r2SCAN+rVV10 run on unsupported (100) slab of rutile SnO2 (space group P42/mnm) containing 3 cation layers, bare (remark: not checked against measurements; the k-mesh can miss a band edge) finished: E_vac − E_VBM averaged over both surfaces = 8.27 eV, electron affinity E_vac − E_C (avg. of both sides) = 6.13 eV, computed band gap E_g (counting any surface states) = 2.14 eV
RPBE//r2SCAN+rVV10 run on fluorinated m-HfO2(-111), F areal density 18.3 × 10¹⁴ cm⁻², ligand transfer F* + Zn(C2H5)2 → C2H5* + ZnF(C2H5), which hands C2H5 to a top Hf atom (originally bonded to 5 F and 3 O), 1.31 nm² cell (remark: not checked against measurements; the starting site has a lower form; the surface is metastable, as it has a lower form) finished: energy of adsorption before the reaction step (negative if bound) = 0.38 eV, ΔE_r from isolated reactants to desorbed products = 1.30 eV, reaction energy from the separated reactants to the adsorbed products, before desorption = 0.63 eV, E_des of the gaseous product = 0.66 eV
optB88-vdW//r2SCAN+rVV10 run on a-Si3N4 with 4.3 NH2/nm² and 4.3 NH/nm², reaction [C11H19O2]* + Hf(NMe2)4 → NMe2* + [C11H19O2]Hf(NMe2)3 (Hf(NMe2)4 = tetrakis(dimethylamido)hafnium) at a full inhibitor layer of 2,2,6,6-tetramethyl-3,5-heptanedione (enol) (bound by Hthd + NH2* → C11H19O2* + NH3; 1.7 per nm²), less one molecule per cell,, 1.16 nm² cell (remark: not checked against measurements; from a constrained structure, not a true saddle; its edge-sharing tetrahedra may be unusually reactive; one patch of a glass that a learned potential made; other bonds change too; the reference layer relaxed to a lower form; the slab has a lower form) finished: transition-state level, with the zero of energy at the separated reactants = 3.68 eV, activation barrier relative to the adsorbed state = 5.05 eV
r2SCAN+rVV10 run on CoCl2(10-14) surface, reaction Co* + 2 Cl* + CO(g) → Co vacancy + CoCl2(CO)(g) at a top Co atom (originally bonded to 5 Cl), 1.49 nm² cell (remark: not checked against measurements; another spin state is close in energy) finished: ΔE_rxn per atom removed (overall reaction) = 2.06 eV
rev-vdW-DF2//r2SCAN+rVV10 run on Ge(111), with one Cl on each top Ge atom, etch step Cl2(g) → Cl (near the surface, with no covalent bond to it) + Cl (on its neighbour Ge), with the surface's Ge-Ge parted (the first reaction of Cl2 near the Ge-Ge back bond of (*Ge)3GeCl), 1.25 nm² cell (remark: not checked against measurements) finished: energy of adsorption before the reaction step (negative if bound) = -0.14 eV
RPBE on rescaled rev-vdW-DF2 geometries run on Mo in place of one Si atom 0.6 Å below the Si-terminated hexagonal MoSi2(10-11) surface (remark: the same calculation in rev-vdW-DF2 missed its lab check on pure metals) finished: Mo-for-Si substitution energy vs. solid molybdenum and silicon = 1.54 eV, E_segr from a like site at 4.5 Å depth to this site (negative if exothermic) = -0.70 eV
r2SCAN+rVV10 run on m-ZrO2 (-101) slab in vacuum (P21/c, 8 cation layers), with 3 × (O replaced by 2 F) on each face per 35 Å² cell (remark: not checked against measurements) finished: ⟨d(F–cation)⟩ for surface F bound to 1 cation = 1.90 Å, mean net atomic charge from Bader analysis for surface fluorine bound to 1 cation = -0.68 e, ⟨d_M–F⟩ for surface μ_2-F = 2.14 Å, average Bader charge of surface F_2c = -0.75 e, ⟨d_M–O⟩ for surface μ_3-O = 2.08 Å, average Bader charge of surface O_3c = -1.28 e
HSE run on InGaZnO4 (P2/m), N_O–Sn_Ga center, Ga and Zn ordered in rows, charge +1, spin 1/2, on the O site with 2 Ga and 2 Zn at a mean 2.03 Å, about C1 symmetry, nucleus: Zn with 4 O at 1.93 to 2.04 Å, 2.52 Å from the atom with the most spin (remark: the isotropic part lacks core polarization) finished: isotropic hyperfine coupling constant of ⁶⁷Zn = -18.5 MHz, axial hyperfine parameter b(⁶⁷Zn) (where A∥ = a + 2b) = 2.37 MHz